Computed values

(110) Ti2MoAu surface (space group P4/mmm), 4.5 Å thick layer; GGA-PBEsol; calculated band gap: 0.0 eV
magnesium orthovanadate (Mg3V2O8) (space group R-3m), (0001) surface, 9.1 Å thick layer; HSE; calculated Eg^dir: 3.028 eV [experiment: bulk Mg3V2O8 (Cmce): optical gap 3.85 eV (fundamental absorption boundary, optical absorption)]